Calculated properties

Calculations on a Zr atom (bonded to 4 N, and to 2 O of the surface) of intact adsorbed Zr(NEtMe)4 on bare ($\bar{1}$11) surface of monoclinic ZrO$_{2}$ (coverage 0.75 × 10¹⁴ cm⁻²) with HSE06 ΔSCF on r2SCAN+rVV10 geometries (remark: its lab check passed, but had no case like this; less sure for a transition metal in a compound) yield a Zr 3d5/2 binding energy shift relative to the substrate peak of -1.10 eV.